Computed values

According to HSE06 hybrid DFT, KCuGaF6 (P21/c) has a calculated E_g of 4.94 eV.
According to r2SCAN meta-GGA, AgBi2PtO6 (R3) has a calculated E_g of 0.00 eV.
At the HSE06 hybrid DFT level, RbNaWS₄ (P2₁/m, No. 11) shows a calculated E_g of 2.61 eV.
At the HSE06 hybrid DFT level, Cs2Li2NbTe4 (C222) shows a calculated E_g of 0.35 eV.
At the HSE06 hybrid DFT level, CrSCl (R3m) shows a calculated E_g of 2.80 eV.
According to HSE06 hybrid DFT, CuIrS₂ (R-3m, No. 166) has a calculated E_g of 2.03 eV.
At the HSE06 hybrid DFT level, CoSCl (Pmmn, No. 59) shows a calculated E_g of 1.18 eV.
According to HSE06 hybrid DFT, Rb₂Tl₂PoO₆ (C2/m, No. 12) has a calculated E_g of 2.61 eV.
According to GW (G0W0 from r²SCAN), Sb₂OSeS (C2/m, No. 12) has a calculated E_g of 1.83 eV.
At the r²SCAN+rVV10 level, Tl₃BiSn₂Te₆ (C2/m, No. 12) shows a calculated E_g of 0.00 eV.
At the HSE06 hybrid DFT level, FrTlPb (Cm, No. 8) shows a calculated E_g of 0.00 eV.
According to HSE06 hybrid DFT, YVSe2S2 (P-1) has a calculated E_g of 1.71 eV.
According to HSE06 hybrid DFT, Cs₂BaCdCl₆ (Fm-3m, No. 225) has a calculated E_g of 5.78 eV.
At the r2SCAN meta-GGA level, Sc₃Pt₂Au₃ (P-62m, No. 189) shows a calculated E_g of 0.00 eV.
At the r²SCAN+rVV10 level, C₁₁H₉N₅O₈ (Cc, No. 9) shows a calculated E_g of 1.71 eV.
According to HSE06 hybrid DFT, Cs₂CuAuI₆ (I4/mmm, No. 139) has a calculated E_g of 1.05 eV.
According to HSE06 hybrid DFT, K₅(CN₂)₃ (Im-3m, No. 229) has a calculated E_g of 0.00 eV.
At the r2SCAN meta-GGA level, AcPt₂Si₂ (P4/nmm, No. 129) shows a calculated E_g of 0.00 eV.
At the r2SCAN meta-GGA level, La₂MnNi₄Ge₃ (P-4m2, No. 115) shows a calculated E_g of 0.00 eV.
According to HSE06 hybrid DFT, Fr2TcCl6 (Fm-3m) has a calculated E_g of 3.31 eV.
According to HSE06 hybrid DFT, Cs2BiPaO6 (Fm-3m) has a calculated E_g of 2.19 eV.
At the r2SCAN meta-GGA level, SrNiGeN (P4/nmm, No. 129) shows a calculated E_g of 0.00 eV.
According to r²SCAN+rVV10, K₆AlBi₃ (P2₁/m, No. 11) has a calculated E_g of 0.30 eV.
At the r²SCAN+U+rVV10 level, Ba₂FeCl₆ (P2₁/c, No. 14) shows a calculated E_g of 3.34 eV.